Computed values

| formula | symmetry | case | method | remark | result |
|---|---|---|---|---|---|
| amorphous In-Zn oxide (In:Zn = 1:2) | - | O atom (bonded to 2 In and 2 Zn; 2.77 Å from the defect) at an O vacancy holding two H (charge 0; as two H on metals; the missing O was bonded to 1 In and 3 Zn; nearest metals Zn at 1.9 Å, Zn at 2.0 Å, In at 2.1 Å, Zn at 2.7 Å and Zn at 2.9 Å) | DFT-r2SCAN | such values missed their lab check; a learned potential made the glass; the sign means little, as η is near 1 | quadrupole coupling C_Q of ¹⁷O 2.78 MHz; field-gradient asymmetry η 0.98 |
| clean iridium (111) surface | - | ordered monolayer of the phosphonic acid C11H25O4P (R-PO(OH)2 → RPO3H* + ½ H2, R = 11-hydroxyundecyl), molecules packed at 3.93 per nm², 1 to a cell | BEEF-vdW on rev-vdW-DF2 geometries | not checked against measurements; a thicker slab probably binds a little more strongly | reaction energy per molecule (from the uncoated surface and the gas, negative if favourable) -1.57 eV |
| Co | P6$_{3}$/mmc | cleavage through a sheet of Pt on Co sites in the (0001) plane, 1 Pt per 4 primitive in-plane unit cells (planar density 4.78 × 10¹⁴ cm⁻²), electrically neutral cell, fracture plane between layers initially 1.98 Å apart | RPBE on rescaled PBEsol geometries | not checked against measurements | relaxed work of separation (both faces together) 3.40 J/m² |
| CH$_{3}$O on MeCp-covered Rh(111) (MeCp coverage 1.9 nm⁻²) | - | slab cell with a surface area of 1.57 nm² | rev-vdW-DF2 | this method missed its lab check on clean surfaces; the clean surface's cell may differ in width | change in adsorption energy from the clean surface (positive if weaker) 0.16 eV |